When a surface Al atom (bonded to 3 O, and to N of the adsorbate; 0.4 Å above the adsorbate-free surface's top heavy atom) beside intact adsorbed benzotriazole on clean α-Al2O3(0001) (adsorption density 0.73 nm⁻²) is calculated with r2SCAN+rVV10, the shortest bond length Al-O is 1.71 Å, the longest bond length Al-O is 1.73 Å and the bond length Al-N (to the adsorbate) is 1.97 Å.